DFT results

[SCAN+rVV10] Sn2Ge3SeTe4 (space group R3m), (11-20)-oriented surface, film thickness 8.7 Å: electron affinity = 4.1 eV
[DFT (PBEsol)] RaO (radium oxide) (space group P63/mmc), (11-20)-oriented surface, film thickness 11.6 Å: electron affinity = 1.0 eV
[r2SCAN meta-GGA] MgInVCl6 (space group P312), (11-20)-oriented surface, film thickness 12.6 Å: electron affinity = 5.8 eV
[HSE06 hybrid DFT] LuInO3 (space group Pnma), (001)-oriented surface, film thickness 10.8 Å: electron affinity = 3.6 eV
[r2SCAN meta-GGA] CdHg2S3 (space group I-4m2), (100)-oriented surface, film thickness 6.2 Å: electron affinity = 4.5 eV
[mBEEF] CuRuBr6 (space group C2/m), sheet, 1 layer: electron affinity = 6.4 eV
[PBEsol+D3] Cd2SnBr6 (space group C2/m), sheet, 2 layers: electron affinity = 4.2 eV
[N12] Cd4HgS4Se (space group R3m), (11-20)-oriented surface, film thickness 4.2 Å: electron affinity = 3.7 eV
[r2SCAN+D3(BJ)] SnGeSe4 (space group P-42c), (101)-oriented surface, film thickness 15.1 Å: electron affinity = 4.8 eV
[HSE06 hybrid DFT] ScGaO3 (space group C2/c), (001)-oriented surface, film thickness 10.6 Å: electron affinity = 2.6 eV
[DFT-LDA] Cd4HgSe5 (space group R3m), (11-20)-oriented surface, film thickness 8.6 Å: electron affinity = 4.7 eV
[DFT-LDA] InSb (space group P42/mnm), (101) surface, 12.0 Å film: electron affinity = 4.3 eV; vs measured: InSb (F-43m): electron affinity 4.59 eV (300 K)
[HISS] Ga4AlSb5 (space group I-4), (100)-oriented surface, film thickness 9.7 Å: electron affinity = 4.2 eV
[DFT (PBEsol)] Cs3Ag2Cl3Br2 (space group I4/mmm), (100) surface, 7.7 Å film: electron affinity = 2.8 eV
[DFT (PBEsol)] BaBiBO4 (barium bismuth oxyborate) (space group C2/m), (110)-oriented surface, film thickness 9.5 Å: electron affinity = 2.8 eV
[DFT (PBEsol)] KMnF4 (potassium tetrafluoromanganate(III)) (space group P21/c), (010)-oriented surface, film thickness 11.5 Å: electron affinity = 4.0 eV
[HSE06 hybrid DFT] Th2S2SeH2, two-dimensional structure: electron affinity = 4.2 eV
[DFT-LDA] W2S3Se (space group Cm), two-dimensional structure, 1-layer-thick film (remark: doubtful): electron affinity = 4.2 eV
[r2SCAN+D3(BJ)] delafossite ScAgO2, (11-20)-oriented surface, film thickness 8.0 Å: electron affinity = 2.3 eV
[r2SCAN meta-GGA] Ag2CdSiSSe3 (space group Cm), (010)-oriented surface, film thickness 12.2 Å: electron affinity = 4.5 eV
[MS-B86bl] CaPbO3 (calcium metaplumbate) (space group Pnma), (100)-oriented surface, film thickness 11.8 Å: electron affinity = 5.1 eV
[PBEsol+D3(BJ)] MgBeSe2 (space group P3m1), (11-20)-oriented surface, film thickness 9.7 Å: electron affinity = 3.0 eV
[HSEsol] CdHg2ZnS4 (space group P3m1), (11-20)-oriented surface, film thickness 6.1 Å: electron affinity = 4.1 eV
[r2SCAN meta-GGA] SrScCuSSe2 (space group Cmcm), (110)-oriented surface, film thickness 3.7 Å: electron affinity = 3.7 eV
[rVV10] Sb2SSeI2 (space group Pm), two-dimensional structure, N = 2 layers (remark: doubtful): electron affinity = 4.6 eV
[DFT (PBEsol)] Zn3S2Se (space group P31m), (10-10)-oriented surface, film thickness 11.5 Å: electron affinity = 3.7 eV
[HSE06 hybrid DFT] Ca2VO4 (space group Pbam), (010)-oriented surface, film thickness 4.6 Å: electron affinity = 1.1 eV
[MS-B86bl] SrBeAsH (space group P3m1), (11-20)-oriented surface, film thickness 7.9 Å: electron affinity = 2.4 eV
[HSE06 hybrid DFT] MgCd2HgTe4 (space group R3m), (11-20)-oriented surface, film thickness 11.5 Å: electron affinity = 3.8 eV
[HSE06+D3] Sn2SSe3 (space group Cm), two-dimensional structure, N = 2 layers (remark: doubtful): electron affinity = 5.0 eV
[optB86b-vdW] SnGeO4 (space group Pmmm), (001)-oriented surface, film thickness 9.8 Å: electron affinity = 5.8 eV
[mTASK] full-Heusler Sr2AuBi, (110)-oriented surface, film thickness 13.9 Å: electron affinity = 1.4 eV